Simulation summary

[AM05] monoclinic HfN₆TiZr₄ in #6, neutral Zr monovacancy (site 4 of 4), 24-atom supercell: near-Fermi-level density of states (DOS, window half-width ≈ 0.4 eV) = 0.303 states/eV per atom
[HISS] rhombohedral Au₆GeSr(112̄0) surface in #166, 10.3 Å slab (remark: doubtful: it includes the strain energy of another functional's geometry): surface energy = 0.80 J m-2
[r2SCAN] cubic Fe₃W(111) surface in #221, 6.2 Å slab: near-Fermi-level density of states (DOS, window half-width ≈ 0.2 eV) = 1.243 states/eV per atom, spin polarization around the Fermi energy = -61.82 %, maximum site-projected spin moment = 2.247 Bohr magnetons
[WC] Sc2RuCo in Fm-3m, (110) surface, 11.0 Å film: near-Fermi-level density of states (DOS, window half-width ≈ 0.2 eV) = 0.862 states/eV per atom
[PET-OMat-S (machine-learned potential)] Ba3SrSb4H4 in P1: bulk modulus B = 27 GPa
[r2SCAN] cubic Al₂CNb₃ in #213, Zn on the Al site, dopant: Zn, 6.25%: calculated energy gap between occupied and unoccupied states = 0.000 eV
[r2SCAN] tetragonal CrMo₂N₂Ta in #99, S on the N site (next to 4 Cr, 1 Mo and 1 Ta), substituted fraction x = 1/8: length of lattice vector a = 3.084 angstrom, lattice parameter c = 7.775 angstrom, avg. dopant–NN distance (6 neighbors) = 2.326 angstrom, change in cell volume per atom = 3.778 %
[mBEEF] monoclinic ordered Hf₂.₅Zr₁.₅N in #15, neutral Hf monovacancy (12-fold site), 40-atom supercell: near-Fermi-level density of states (DOS, window half-width ≈ 0.4 eV) = 0.862 states/eV per atom
[r²SCAN+D3(BJ)] tetragonal ScSiY(100) surface in #139, 6.3 Å slab: near-Fermi-level density of states (DOS, window half-width ≈ 0.2 eV) = 1.276 states/eV per atom
[LDA] tetragonal Br₂Cl₄CsRbRu in #119: net magnetic moment μ = 0.22 Bohr magnetons per atom
[PBEsol] orthorhombic O₄TiV(110) surface in #51, 6.6 Å slab: average nearest-neighbor distance = 1.789 angstrom, slab thickness between the outermost nuclei = 7.131 angstrom, shortest interatomic distance = 1.591 angstrom
[HSE06] MgPt2In in P4/mmm, Ag substituting for Pt, 1 in 16: near-Fermi-level density of states (DOS, window half-width ≈ 0.4 eV) = 0.275 states/eV per atom
[r2SCAN] tetragonal NbTi(110) surface in #139, 11.4 Å slab: near-Fermi-level density of states (DOS, window half-width ≈ 0.2 eV) = 1.426 states/eV per atom
[r2SCAN] tetragonal HfNi₄P₂(001) surface in #136, 5.3 Å slab: calculated VBM–CBM gap = 0.00 eV
[DSH] K5RbBr6 in Cm: calculated VBM–CBM gap = 7.56 eV
[r2SCAN] cubic Ge₂Ir(110) surface in #225, 4.2 Å slab (remark: doubtful): work function = 4.74 eV